DFT results

compound, symmetry, case, functional, remark, result
"SiO2(101) (α-cristobalite, 4.9 single silanols/nm²)", -, "band of the O-H stretch of weakly hydrogen-bonded OH bonded to Si (the lower in wavenumber of 2 such; one mode per cell) at the reacting site before the step Hf-O-H* + ZrCl4 → Hf-O-ZrCl3* + HCl (earlier: HfCl4 binds at O-H and loses Cl as HCl, then H2O replaces the grafted group's Cl with OH, releasing HCl (three times)), cell area 1.6 nm²", r2SCAN+rVV10, such values missed their lab check in r2SCAN+rVV10, ν̃_harm 3683 cm-1; ω_harm (D in place of H) 2683 cm-1
otherwise H-covered Si(110), -, "band of the bend of SiH bonded to three Si (the higher in wavenumber of 2 such; one mode per cell) at the reacting site after the step Si2H5* → SiH* + SiH4(g) (at two bonded surface atoms (Si-Si2H5 and Si-H)), 1.3 nm² cell", r2SCAN+rVV10, the product may have lower forms, ν̃_harm 650 cm-1; ω_harm (D in place of H) 476 cm-1
β-Si3N4, P63/m, "complex of substitutional O on the N site and substitutional B on the Si site (O(N)–B(Si)), charge 0, Cs symmetry, local vibrational mode: the only one, mainly a stretch of N-B", RPBE at r2SCAN's lattice, may lie within the host's longitudinal optical band, ν_harm 1164 cm-1
"hydroxylated monoclinic HfO2(-111), with 2.3 terminal OH and 2.3 bridging OH per nm²", -, "band of the skeletal bend at C bonded to C and three F (mixed with the skeletal bend at C bonded to C and two O; antisymmetric C-F stretch of CF bonded to C and two F; the 2nd highest in wavenumber of 4 such; one mode per cell) at the reacting site after the step OH* + CF3COOH → O2CCF3* + H2O, 1.3 nm² cell", r2SCAN+rVV10, such values missed their lab check in r2SCAN+rVV10; the product may have lower forms, ν̃_harm 618 cm-1; ω_harm (D in place of H) 619 cm-1